Si-H bond cleavage in Si(GeH₃)(SiH₃)(OH)-H (SiGe cluster model) by aqueous HF, 3 added explicit waters, c(etchant) = 1 mol/L, along the associative path | LC-ωPBE-D3(BJ)/SMD//B3LYP-D4 (remark: this method missed its lab check) | activation free energy at 25 °C (largest rise from the reactants or any earlier minimum): 70.5 kJ mol⁻¹ | common logarithm of the transition-state theory (TST) rate per bond per second in 1 molar etchant at 25 °C: 0.4
isolated neutral Ar–Mo diatomic system, lowest-lying state found, central collision (b = 0), energy in the centre-of-mass frame | scalar-relativistic CCSD(T) (remark: not checked against measurements) | distance of closest approach r_0 at E = 1 eV: 2.346 Å | distance of closest approach r_0 at E = 3 eV: 2.012 Å | distance of closest approach r_0 at E = 10 eV: 1.657 Å | distance of closest approach r_0 at E = 30 eV: 1.365 Å | distance of closest approach r_0 at E = 100 eV: 1.054 Å | distance of closest approach r_0 at E = 300 eV: 0.808 Å
an isolated pair of neutral Kr and Sb atoms, lowest electronic state found, relative to the separate atoms | scalar-relativistic CCSD(T) (remark: not checked against measurements) | interaction potential at an internuclear distance of 2.6 Å: 1.742 eV | interaction potential at an internuclear distance of 2.8 Å: 0.996 eV | interaction potential at an internuclear distance of 3 Å: 0.558 eV | interaction potential at an internuclear distance of 3.25 Å: 0.259 eV | interaction potential at an internuclear distance of 3.5 Å: 0.110 eV | interaction potential at an internuclear distance of 3.75 Å: 0.038 eV
La on Ta's site in a stack of amorphous Ta₂O₅ between TiN(001) electrodes with 5.2 more O per nm², site in the amorphous Ta₂O₅ film with 7 O bonds, 10.3 Å from the electrode's outermost plane at interface 1, 8.6×10¹³ cm⁻² | HSE06 (remark: one site in one model) | defect charge q for the Fermi level at that of the electrode: -2 e | number of electrons transferred from the defect to the electrode (Bader): -0.52 | d_min of the La atom (bond to O): 2.22 Å | charge state of the La atom by Bader charge partitioning: 2.25 e
wurtzite zinc oxide, substitutional Ru on the Zn site, charge +3, spin 1/2, about Cs symmetry, nucleus: O with 1 Ru at 1.84 Å and 3 Zn at 2.12 to 2.17 Å, 1.84 Å from the atom with the most spin, mean of 2 alike | HSE06 | isotropic ¹⁷O hyperfine constant A_iso: -2.65 MHz | anisotropic ¹⁷O hyperfine coupling constant b (A∥ = a + 2b): -6.92 MHz | eQV_zz/h at the ¹⁷O nucleus: 6.50 MHz | nuclear quadrupole coupling asymmetry η: 0.80 | spin-up minus spin-down electron count in the atom's Voronoi cell: 0.013 electrons | p-projected spin magnetization within the atom's PAW sphere: 0.004 electrons
OH-terminated amorphous SiO₂ (4.1 OH nm⁻²), reaction [C4H10O2Si]H* + Ru(EtCp)2 → [C4H10O2Si]Ru(EtCp)* + EtCpH (Ru(EtCp)2 = bis(ethylcyclopentadienyl)ruthenium) at a full inhibitor layer of butyltrihydroxysilane (bound by Si(nBu)(OH)3 + H* → SiC4H11O2* + H2O; 2.8 per nm²), less one molecule per cell,, 1.45 nm² supercell | rev-vdW-DF2//r²SCAN+rVV10 (remark: not checked against measurements; one patch of a glass that a learned potential made; the slab has a lower form) | ΔE_rxn (separated reactants → adsorbed products): 0.14 eV
cleavage of the Si–N bond by aqueous F⁻ in the Si(CH₃)(NH₂)₂-NHSiH₃ cluster model of SiCN, 3 added explicit waters, c(etchant) = 1 mol/L, along the associative path | ωB97M-V/SMD//B3LYP-D4 (remark: this method missed its lab check; ωB97M-V's Si-N barriers are far below those from measured etch rates) | gas-phase electronic term ΔE‡_gas of the Gibbs energy of activation at 25 °C: -10.2 kJ mol⁻¹ | implicit solvation contribution to the free energy barrier at 25 °C: 24.0 kJ mol⁻¹ | contribution of the zero-point energy change to the free energy of activation at 25 °C: 11.1 kJ mol⁻¹ | ΔH_therm contribution to ΔG‡(25 °C): -9.4 kJ mol⁻¹ | entropic barrier −TΔS‡ at 25 °C: 75.9 kJ mol⁻¹
gaseous Zn(tBu)2, name: bis(tert-butyl)zinc | ωB97M-V//ωB97X-D3(BJ) (remark: not checked against measurements) | adiabatic ionisation energy: 7.34 eV
α-quartz GeO2 (P3121), F on O's site, charge 0, spin 1/2, about C1 symmetry, nucleus: O with 2 Ge at 1.74 to 1.77 Å, 1.77 Å from the atom with the most spin | PBEsol on HSE06 geometries (remark: this charge is never the stable one) | isotropic ¹⁷O hyperfine constant A_iso: -78.6 MHz | anisotropic ¹⁷O hyperfine coupling constant b (A∥ = a + 2b): -19.5 MHz | eQV_zz/h at the ¹⁷O nucleus: -6.52 MHz | spin-up minus spin-down electron count in the atom's Voronoi cell: 0.124 electrons
the reaction MoO2Cl2(g) + 2 Si2Cl6(g) + 5 H2(g) → MoSi2(s) + 2 SiCl3OH(g) + 8 HCl(g) | optB88-vdW//rev-vdW-DF2 (remark: this method missed its lab check, putting depositions too far uphill) | electronic energy change of the reaction, ΔE: 2.49 eV | thermodynamic driving force as ΔG of reaction at 200 °C, each gas at 1 bar: 1.12 eV | thermodynamic driving force as ΔG of reaction at 300 °C, each gas at 1 bar: 0.80 eV | thermodynamic driving force as ΔG of reaction at 400 °C, each gas at 1 bar: 0.48 eV
m-HfO₂(1̄11) fluorinated to 18.3 F per nm², reaction Hf* + F* + SiH4(g) → HfH* + SiH3F(g) at a top Hf atom (originally bonded to already come out onto the surface, 6.3 Å from its site, and has 6 F), with surface reconstruction, 1.31 nm² surface cell | ωB97M-V//r²SCAN+rVV10 (remark: not checked against measurements; the surface has many rebuilt forms, and lower ones may exist; the surface is metastable, as it has a lower form) | ligand-uptake reaction energy: 1.20 eV
amorphous In-Ga-Zn oxide (In:Ga:Zn = 1:2:1), Zn atom (bonded to 3 O and 1 H; to 4 O without the defect; 1.71 Å from the defect) at an O vacancy holding two H (charge +2; as one H on metal and a hydroxyl; the missing O was bonded to 1 Ga and 3 Zn; nearest metals Zn at 1.8 Å, Zn at 1.9 Å, Zn at 2.1 Å, Ga at 2.4 Å and In at 3.4 Å) | LAK on r²SCAN geometries (remark: such values missed their lab check; a learned potential made the glass) | zinc-67 quadrupolar coupling C_Q: 26.9 MHz
the aqueous oxidation of the Si-Si bond of Si(OH)F-Si on an edge of a ten-atom cage cut from silicon and capped with H, as on a (100) face (a cluster model of silicon) by HO2⁻, 3 further explicit waters, etchant at 1 mol/L, multistep oxidation | ωB97M-V/SMD//B3LYP-D4 (remark: this method missed its lab check; rough, as its top isn't a saddle) | activation free energy at 25 °C (largest rise from the reactants or any earlier minimum): 36.9 kJ mol⁻¹ | common logarithm of the transition-state theory (TST) rate per bond per second in 1 molar etchant at 25 °C: 6.3
SiMe3(OMe) adsorbed on bare W(110), molecular adsorption, coverage 0.88 nm⁻² | vdW-DF2 (remark: the same calculation in r2SCAN+rVV10 missed its lab check) | adsorption energy (negative if bound): -0.50 eV
ScCu₄Sn (F4̄3m), structure optimized with r2SCAN | r²SCAN with spin–orbit coupling (remark: the lattice has imaginary phonons at 295 K in one or more functionals) | average Fermi velocity: 4.11 ×10⁵ m/s
the first transition state in the aqueous oxidation of the Ge-Si bond of GeH(OH)2-SiH3 (a cluster model of SiGe) by H2O2, 3 further explicit waters, etchant at 1 mol/L, multistep oxidation; at this point: Si-O forms and 2 H transfers | B3LYP-D4/C-PCM | Ge-Si bond distance (bond to the leaving group): 2.411 Å | imaginary frequency magnitude: 528 cm-1
amorphous Si₃N₄ surface with 4.3 NH₂ nm⁻² and 4.3 NH nm⁻², reaction NH2* + Hhfac → hfac* + NH3 (Hhfac = hexafluoroacetylacetone (enol)), 1.16 nm² supercell | ωB97M-V//r²SCAN+rVV10 (remark: not checked against measurements; its edge-sharing tetrahedra may be unusually reactive; one patch of a glass that a learned potential made; the slab has a lower form) | ΔE_rxn (separated reactants → adsorbed products): -0.87 eV | overall energy change of reaction from isolated reactants to isolated products: -0.79 eV | desorption energy E_des of the gas-phase product: 0.08 eV
clean Mo(110), one impact of a neutral 25 eV Ar atom, incident along the normal, on a line that passes 1.56 Å from Mo at the top and 1.68 Å from Mo at the top, slab at 0 K | r²SCAN molecular dynamics (remark: one trajectory, not a mean) | deepest penetration of the argon projectile beneath the uppermost slab atom (negative if it stays above that atom): 0.00 Å | projectile–Mo distance of closest approach: 1.80 Å | largest kinetic energy acquired by a recoiling Mo atom of the target: 5.07 eV
pentatungsten trisilicide (I4/mcm), Si-rich by 0.2 at.% | r²SCAN + transition-state theory with r²SCAN vibrations (remark: this method missed its lab check on diffusion in compounds; leaves out a mechanism that could be faster; a lower path may exist) | local Arrhenius slope −k_B ∂ln D/∂(1/T) at 300 °C for net-transport, non-tracer D of Si within the basal plane: 4.86 eV | log10 D of Si (D in cm²/s, net transport, not tracer) at 100 °C, perpendicular to the c axis: -68.2 | log10 D of Si (D in cm²/s, net transport, not tracer) at 300 °C, perpendicular to the c axis: -45.2 | log10 D of Si (D in cm²/s, net transport, not tracer) at 400 °C, perpendicular to the c axis: -38.9 | D_0 of Si for net transport (not tracer), ⟂ c: 0.003 cm²/s | activation volume for net-transport (non-tracer) diffusion of Si in the basal plane: -0.70 atomic volumes
bare WC(0001), ending in W, reaction Ru(EtCp)2 → C14H17Ru* + H* (by C-H scission; Ru(EtCp)2 = bis(ethylcyclopentadienyl)ruthenium) at a full inhibitor layer of aniline (bound by aniline → C6H6N* + ½ H2; 3.4 per nm²), less one molecule per cell,, 10 Pa gas pressure, 0.88 nm² cell | transition-state theory on optB88-vdW//r²SCAN+rVV10 (remark: not checked against measurements; assumes that the H is carried off; crowded by its periodic images; with estimated vibrations) | log10 of the net rate per site in s⁻¹ at 150 °C, ignoring competing reactions: 4.2 | log10 of the net rate per site in s⁻¹ at 250 °C, ignoring competing reactions: 4.1 | log10 of the net rate per site in s⁻¹ at 350 °C, ignoring competing reactions: 4.1
ruthenium (P6₃/mmc), under uniaxial tension along [101̄1], all other stress components relaxed | r²SCAN | lateral strain in the [1̄21̄0] direction at 10.6% elongation: -1.8 % | lateral strain in the [1̄21̄0] direction at 11.2% elongation: -1.9 % | lateral strain in the [1̄21̄0] direction at 12.5% elongation: 1.0 %
loss of C₂H₅ from Al(CH₃CH(CH₃)O)(C₂H₅)* to give Al(CH₃CH(CH₃)O)* and C₂H₅* on the Al-terminated (110) surface of Al₃Ti | optB88-vdW//rev-vdW-DF2 (remark: this method puts whole depositions too far uphill) | ΔE of reaction with adsorbates at infinite separation: 0.98 eV
one added water molecule (whole or as two hydroxyls) in amorphous In-Zn oxide (In:Zn = 1:3), at a site beside a void where it rests at charge 0 as two hydroxyls, with O bonded to Zn at 2.00 Å, Zn at 2.20 Å, In at 2.30 Å, and O bonded to Zn at 2.04 Å, Zn at 2.15 Å, Zn at 2.19 Å, Fermi level at the conduction band minimum, against water vapour | HSE06 (remark: a learned potential made the glass; not checked against measurements, and a related check on crystals missed; without dispersion; one site in one model) | E_f (q = 0): -0.81 eV
the reaction CH3CO* → CH3* + CO* on Ir(211) | optB88-vdW//rev-vdW-DF2 (remark: not checked against measurements) | ΔE of reaction with adsorbates at infinite separation: -0.74 eV
CH₃N(CH₂)CH₂CH₂N(CH₃)CH₃/CoAl(110) with mixed Al/Co termination | RPBE//rev-vdW-DF2 (remark: the same calculation in rev-vdW-DF2 missed its lab check) | ΔE_form with CH₄, NH₃ and H₂ gases as the energy reference: 7.82 eV
a shorted capacitor of tetragonal (P4mm) BaTiO3 (001) between SrO-ended SrMoO3(001) electrodes, 17 cation planes thick, ending in TiO2, cubic perovskite SrMoO3 strained to fit the film, abrupt single-domain model | HSE06 band edges on the r²SCAN+rVV10 line-up (remark: this method missed its lab check; carriers spilled into the film in r2SCAN+rVV10, so barriers and fields reflect a pinned band edge, not the interface) | φ_Bn at the interface where P points from the electrode into the film: 0.56 eV | electron injection barrier at the electrode to which the polarization points: 0.08 eV | φ_Bp at the interface where P points from the electrode into the film: 2.76 eV | hole barrier height for polarization directed toward the interface: 3.23 eV
gas-phase reaction MoCl5 + SiH3OSiOSiH3 → Mo(SiCl(OSiH3)2)Cl4, second reactant: a molecular model of a twofold Si, which is a silylene; surface modeled: silica | PW6B95-D3(BJ)//ωB97X-D3(BJ) (remark: not checked against measurements; the new group bends back onto the metal, which a surface may not allow) | enthalpy of reaction at 298 K: -223.4 kJ mol⁻¹
low-density a-InGaZnO₄ model with ρ = 4.75 g·cm⁻³, O atom (neighbours Zn at 1.96 Å (which has 4 O), Zn at 2.01 Å (4 O), Zn at 2.09 Å (4 O), In at 2.15 Å (3 O); 3.47 Å from the defect) at an O vacancy holding one H (charge 0; as H on metal; the missing O was bonded to 1 In, 1 Ga and 1 Zn; nearest metals In at 1.8 Å, Zn at 2.0 Å, Ga at 2.3 Å, In at 3.7 Å and Zn at 4.1 Å) | r²SCAN (remark: a learned potential made the glass; this form is never the stable one in HSE06) | site-projected s spin magnetisation (PAW sphere): 0.010 electrons | p-projected spin density integrated over the atomic PAW sphere: 0.088 electrons
gas-phase reaction Ge(dmap)2 → Ge(dmap) + dmap, dmap: 1-dimethylamino-2-propoxo | a collision-limit estimate on PBE0-D3(BJ) (remark: not checked against measurements) | log10 of the upper-bound first-order rate constant (s⁻¹) in the high-pressure limit at 200 °C: -19.5 | log10 of the upper-bound first-order rate constant (s⁻¹) in the high-pressure limit at 300 °C: -12.3 | log10 of the upper-bound first-order rate constant (s⁻¹) in the high-pressure limit at 400 °C: -7.3
La2Ni3 (Cmce), r2SCAN structure, axes a < c < b | r²SCAN with spin–orbit coupling | G/A (ballistic) across (111): 0.455 ×10¹⁵ S/m²
gaseous Hf(NH3), name: amminehafnium | r²SCAN-D4//ωB97X-D3(BJ) (remark: not checked against measurements) | vertical ionization potential: 5.37 eV | adiabatic ionisation energy: 5.28 eV
gas-phase reaction BiH2(NHtBu) → BiH + tBuNH2 | r²SCAN-D4//PBE0-D3(BJ) (remark: not checked against measurements; the products need a change of spin) | single-step enthalpy barrier at 298 K: 129.8 kJ mol⁻¹